Formula; Symmetry; Case; Method; Remark; Surface energy σ [J/m²]
Sm2CoGa8; P4/mmm; (100) surface, no spin; r²SCAN; -; 1.03
Mg2RhCu3; R-3m; (10-11) surface; r²SCAN; -; 1.49
MgCdGe2P4; I-4, #82; (001) face; r²SCAN; may be polar; 0.93
potassium sodium iron oxide K3NaFe2O8; P-3m1, #164; (01-11) face; r²SCAN; -; 0.37
brownmillerite Ca2Al2O5; -; (010) face; r²SCAN; -; 1.62
cesium tantalum telluride CsTaTe3; P6_3/mmc, #194; (21-30) face; r2SCAN+rVV10; -; 0.25
TiV5; P-1; (111) surface; GGA-PBEsol; -; 2.62
cadmium manganese oxide Cd6MnO8; Fm-3m, #225; (331) face; r²SCAN; -; 1.34